Simulation summary

one-shot HSE06 on r2SCAN+rVV10 orbitals and geometries predicts that a vacuum-separated Hf0.5Zr0.5O2 (101) slab containing 8 cation planes and constructed from the non-centrosymmetric orthorhombic structure (space group Pca2_1) (c as the polar axis, Hf layers alternating with Zr layers, each surface carrying 3 adsorbed NH3 per 37 Å²) (remark: this method missed its lab check; it may have no barrier to the lower form; some molecules are loosely bound and turn easily; sensitive to the arrangement of H; only metastable; the k-mesh can miss a band edge) has an ionisation energy from the bulk band edge (polarisation's positive face) of 5.13 eV and a bulk-based ionization potential (IP) of the negative polar face of 6.22 eV.